Computed values

With r²SCAN on a learned potential's paths, we obtain for Zr vacancy hopping in Zr5Ge3 (P63/mcm) (path: the easiest) a migration barrier Em of 1.69 eV.
With r2SCAN, we obtain for migration of the Zr interstitial in silicon carbide (SiC) (F-43m) (3C, 2+ charge state) (remark: If the spin changes on the way, to 2 unpaired electrons, the barrier in r2SCAN could be as low as 1.84 eV) a 3D migration barrier of 1.96 eV.
Calculations on migration of the Na interstitial in zinc(II) oxide (ZnO) (1+ charge state) with RPA+ on HSE06's orbitals (remark: this method missed its lab check) yield a diffusion barrier in the (0 0 1) plane of 1.08 eV.
With RPA+ on HSE06's orbitals, we obtain for migration of the W interstitial in gallium(III) arsenide (GaAs) (2+ charge state, unpaired electrons: 2) (remark: The search reached its limit of time before it had tried every likely hop, so a lower path is likelier than usual; If the spin changes on the way, to 4 unpaired electrons, the barrier in r2SCAN could be as low as 1.17 eV; If the spin changes on the way, to 4 unpaired electrons, the barrier in HSE06 could be as low as 1.24 eV) a 3D migration barrier of 1.64 eV.
Calculations on Au migration by the interstitial mechanism in MoS2 (P63/mmc) (bulk 2H, charge +1) with HSE06 (remark: r2SCAN's barrier changed by -0.11 eV from the smaller supercell to the larger, so it may not be converged in the cell's size) yield a migration energy in the (0 0 1) plane of 0.25 eV.
Calculations on Ni migration by the interstitial mechanism in Y2O3 (bixbyite, charge 0) with HSE06 (remark: this method missed its lab check) yield a 3D migration barrier of 1.59 eV.
With r2SCAN, we obtain for Cl migration by the interstitial mechanism in GaSb (F-43m) (zinc-blende, charge -1) a 3D migration barrier of 1.04 eV.
Calculations on diffusion of Ti-site Si via Ti vacancies in titania (TiO2) (anatase, 4- charge state) with RPA+ on r²SCAN's orbitals (remark: this method missed its lab check) yield a migration barrier along [1 0 0] of 2.14 eV.